Simulation summary

r²SCAN gives SrScAsH2 (Cmcm, #63) (temperature: 300 K) a frequency below which phonons contribute 50% of κ_L of 83 cm-1 and a frequency below which phonons contribute 90% of κ_L of 177 cm-1. r²SCAN gives Sr2ZnGe2OS6 (P-421m) (at 600 K) a frequency below which phonons contribute 50% of κ_L of 37 cm-1 and a frequency below which phonons contribute 90% of κ_L of 98 cm-1. r²SCAN gives the barium strontium fluoride BaSr3F8 (Pm-3m, #221) (temperature: 300 K) a frequency below which phonons contribute 50% of κ_L of 55 cm-1 and a frequency below which phonons contribute 90% of κ_L of 190 cm-1. r2SCAN+U gives the magnesium nickel oxide MgNi2O3 (Immm, #71) (temperature: 300 K) a frequency below which phonons contribute 50% of κ_L of 74 cm-1 and a frequency below which phonons contribute 90% of κ_L of 242 cm-1.